Simulation summary

Within r2SCAN+rVV10, interstitial Be in MgZn4Te5 (P3m1) is found to have a volume change on inserting one Be atom of 6.4 Å3 and a ΔM<sub>tot</sub> of the cell on adding one Be atom of 0.00 Bohr magnetons. Beryllium in an interstitial position (Be<sub>i</sub>) in o-zirconium(IV) nitride was studied in DFT (r2SCAN), where its volume change on inserting one Be atom equals 6.0 Å3 and its ΔM<sub>tot</sub> of the cell on adding one Be atom equals 0.00 Bohr magnetons. Within DFT (r2SCAN), beryllium in an interstitial position (Be<sub>i</sub>) in Zn<sub>15</sub>Ir (P-6m2, No. 187) is found to have a volume change on inserting one Be atom of 48.9 Å3 and a ΔM<sub>tot</sub> of the cell on adding one Be atom of 0.00 Bohr magnetons. Beryllium in an interstitial position (Be<sub>i</sub>) in Fe<sub>2</sub>Sr<sub>2</sub>OSe<sub>2</sub>F<sub>2</sub> (I4/mmm, No. 139) was studied in DFT (r2SCAN), where its volume change on inserting one Be atom equals 16.9 Å3 and its ΔM<sub>tot</sub> of the cell on adding one Be atom equals 0.00 Bohr magnetons.